DFT results

Calculations on a (110) slab of AgCuIn2Bi2 (space group F222) (slab thickness = 7.2 Å) with HSEsol (remark: doubtful: it includes the strain energy of another functional's geometry) yield a surface energy of 0.54 J/m2.
Calculations on the (001) surface of FeZn2 (space group Cmcm) (12.6 Å film) with r2SCAN yield a surface energy of 1.38 J/m2.
Calculations on the (11-20) surface of CrWCN (space group P3m1) (4.2 Å film) with PBEsol yield a surface energy of 3.44 J/m2.
With HSE06, we obtain for the (11-20) surface of Pd3Au2In2Sn (space group R3m) (11.1 Å film) (remark: doubtful: it includes the strain energy of another functional's geometry) a surface energy of 0.74 J/m2.